Simulation summary

At the ωB97M-V//ωB97X-D3(BJ) level, gaseous MoF(OH) (name: fluoro(hydroxo)molybdenum) (remark: not checked against measurements; a ground state's spin is unsure) shows an adiabatic EA of 0.87 eV and an E(neutral) − E(anion) at the anion's equilibrium geometry of 1.49 eV.
At the r²SCAN+rVV10 on rev-vdW-DF2 geometries level, an ordered monolayer of the thiol C12H10S (R-SH → RS* + ½ H2, R = biphenyl-4-yl) on clean Mo(110) (remark: this kind of calculation missed its lab check) shows a surface coverage that minimizes the energy per molecule (out of 3.58, 4.09 and 4.77) of 3.58 molecules/nm².
At the rev-vdW-DF2//r²SCAN+rVV10 level, Ru(EtCp)2 adsorbed on bare Ge(100), with buckled dimers (p(2×2)) (coverage 0.78 per nm², intact) (remark: the same calculation in r2SCAN+rVV10 missed its lab check) shows a binding energy to the surface (negative if bound) of -0.95 eV.
At the ωB97M-V//r²SCAN+rVV10 level, CO2 adsorbate on hydroxylated hexagonal wurtzite ZnO(10-10) with surface densities of 3.0 nm⁻² terminal OH, 3.0 nm⁻² bridging OH and 3.0 nm⁻² H2O (associative (non-dissociative) adsorption at 0.75 nm⁻²) (remark: not checked against measurements; at best metastable, as a reacted form is lower in r2SCAN+rVV10) shows a binding energy to the surface (negative if bound) of -0.35 eV.
According to rev-vdW-DF2, *CH3CH(CH3)NCCH2 → *CH3C(CH3)NCCH2 + *H on the Ni/Si-terminated NiSi(111) facet has a transition-state C–H bond length for the bond being broken of 1.51 Å, a rigid-slab imaginary frequency at the first-order saddle point, given as a positive number of 539 cm-1, a net Bader charge of the adsorbate at the transition state of -1.43 e and a zero-point vibrational energy correction to the forward reaction barrier of -0.16 eV.
At the r2SCAN meta-GGA level, an O atom (bonded to 2 Ga and 1 Zn; 3.04 Å from the defect) at an O vacancy (charge +2; the missing O was bonded to 1 In, 1 Ga and 2 Zn; nearest metals Zn at 2.4 Å, In at 2.4 Å, Zn at 2.6 Å, Ga at 2.8 Å and Ga at 3.6 Å) in amorphous In-Ga-Zn-O (In:Ga:Zn = 1:1:2) (remark: such values missed their lab check; a learned potential made the glass; includes a lasting rearrangement of the glass) shows a ¹⁷O NMR quadrupolar coupling parameter C_Q of 5.54 MHz and an electric-field-gradient (EFG) asymmetry η of 0.69.
At the r²SCAN+rVV10 on rescaled rev-vdW-DF2 geometries level, hydrogen interstitial in the subsurface region of Ru(0001) (weakest-bound of 6 H_ads per cell (10.5 nm⁻²) taken to its lowest-energy site with depth between 2.15 and 4.3 Å, the rest remaining H_ads) (remark: the same calculation in rev-vdW-DF2 missed its lab check on pure metals; reference state: metastable, as a structure with another adatom moved lies lower) shows an energy relative to adsorbed H of 0.94 eV.
At the r²SCAN-D4//ωB97X-D3(BJ) level, the ionizing electron–CrO(OH) collision producing CrO + OH⁺ + 2e in the gas phase (remark: not checked against measurements) shows a thermochemical threshold Eth(0 K) of 17.55 eV.
According to transition-state theory on rev-vdW-DF2//r²SCAN+rVV10, the reaction O-H* + HfCp(OMe)3 → O-Hf(OMe)3* + CpH (HfCp(OMe)3 = (cyclopentadienyl)trimethoxohafnium) at a full inhibitor layer of bis(dimethylamino)dimethylsilane (bound by SiMe2(NMe2)2 + H* → SiC4H12N* + C2H7N; 1.7 per nm²), less one molecule per cell, on a-HfO2 slab with 6.7 surface OH per nm² (1.19 nm² supercell, gas pressure 10 Pa) (remark: not checked against measurements; a higher saddle may lie on the way; one patch of a glass that a learned potential made; with estimated vibrations) has a log10(k/s⁻¹) from the adsorbed state at 250 °C of 2.7.
At the r²SCAN+rVV10 level, polar orthorhombic (Pca21) Hf0.5Zr0.5O2 with Ge on 6.25% of the cation sites ((001) film at +1% biaxial strain, one quasi-random Hf15Zr15Ge2O64 cell) shows a mean net Bader charge of Ge of 2.52 e, a mean net Bader charge of Hf of 2.73 e, a mean net Bader charge of Zr of 2.69 e and a mean net Bader charge of O of -1.35 e.
According to DD-PBE0, interstitial H in amorphous InGaZnO4 (remark: a learned potential made the glass; not checked against measurements; some of its traps are shallow in r2SCAN, and may ionise in a larger cell) has a standard deviation among sites of the thermodynamic charge transition level (+1/-1) of 0.21 eV and a standard deviation of the (+1/-1) charge transition level over sites, after any downhill hop in each charge state of 0.21 eV.
At the r²SCAN+rVV10 level, the band of the bend of OH bonded to Si (3 modes per cell) at the reacting site after the step O-H* + HfCl4 → O-HfCl3* + HCl on a-SiO2 with 4.1 surface OH sites per nm² (cell area 1.5 nm²) (remark: such values missed their lab check in r2SCAN+rVV10; one small patch, and a learned potential made the glass; the product may have lower forms) shows a harmonic vibrational frequency (intensity-weighted average) of 879 cm-1.
At the scalar-relativistic Hartree-Fock level, an isolated pair of neutral Kr and Pb atoms (lowest electronic state found, relative to the separate atoms) (remark: not checked against measurements) shows an interatomic potential energy U(r) at r = 0.35 Å of 10094.1 eV, an interatomic potential energy U(r) at r = 0.4 Å of 6981.2 eV, an interatomic potential energy U(r) at r = 0.45 Å of 4920.6 eV, an interatomic potential energy U(r) at r = 0.5 Å of 3508.7 eV, an interatomic potential energy U(r) at r = 0.6 Å of 1912.0 eV and an interatomic potential energy U(r) at r = 0.7 Å of 1127.5 eV.
At the r²SCAN + T-matrix and Boltzmann transport level, Rh on the C site in 4H-SiC (4H phase, carbon k position, q = +1, 1×10²⁶ defects/m³, no scattering by free electrons or holes) (remark: this method missed its lab check on dopants that give free carriers) shows a mean phonon-defect scattering rate at 2 THz (mass perturbation only) of 0.94 ns⁻¹, a mean phonon-defect scattering rate at 3 THz (mass perturbation only) of 6.9 ns⁻¹, a mean phonon-defect scattering rate at 4 THz (mass perturbation only) of 43 ns⁻¹, a mean phonon-defect scattering rate at 6 THz (mass perturbation only) of 370 ns⁻¹, a mean phonon-defect scattering rate at 8 THz (mass perturbation only) of 89 ns⁻¹ and a mean phonon-defect scattering rate at 12 THz (mass perturbation only) of 74 ns⁻¹.
According to r²SCAN molecular dynamics, one impact of a neutral 4 eV Xe atom on clean Pt(111) (incidence angle 45° from the surface normal, impact parameters 0.97 and 1.34 Å to two top-layer Pt atoms, slab at 0 K) (remark: one trajectory, not a mean) has a d_max(Xe) below the top atom of the target (negative above it) of -1.98 Å, a minimum projectile–Pt distance along the trajectory of 2.40 Å and a highest recoil energy among the slab's platinum atoms of 0.33 eV.
According to r²SCAN + Boltzmann transport with a constant relaxation time, Al3Pd2La (#191) (r2SCAN lattice parameters and atomic positions) (remark: this method missed its lab check on Hall coefficients for a constant mean free path) has a weak-field ordinary Hall coefficient at 295 K with the magnetic field along the a axis of 0.011 ×10⁻¹⁰ m³/C, an initial slope dρ_H/dB of the ordinary Hall resistivity at 295 K for B ∥ c (negative if electron-like) of 1.08 ×10⁻¹⁰ m³/C and a direction-averaged ordinary low-field Hall coefficient RH at 295 K (negative for electrons) of 0.366 ×10⁻¹⁰ m³/C.